Computed values

Task: estimate the r2SCAN+rVV10//rev-vdW-DF2 result for SiCl3N(CH3)2 on Si-terminated MnP-type RhSi(011), axes b < a < c (remark: the same calculation in rev-vdW-DF2 missed its lab check on binding energies).
Answer: Gibbs free energy change on adsorption (harmonic) at 200 °C and 10 Pa 0.28 eV, Gibbs free energy change on adsorption (harmonic) at 300 °C and 10 Pa 0.57 eV and Gibbs free energy change on adsorption (harmonic) at 400 °C and 10 Pa 0.85 eV

Task: estimate the rev-vdW-DF2 result for AlBr3 adsorbed on Al-terminated Al3Ti(110) (remark: this method missed its lab check on binding energies).
Answer: Gibbs free energy change on adsorption (harmonic) at 200 °C and 10 Pa -0.90 eV, Gibbs free energy change on adsorption (harmonic) at 300 °C and 10 Pa -0.65 eV and Gibbs free energy change on adsorption (harmonic) at 400 °C and 10 Pa -0.39 eV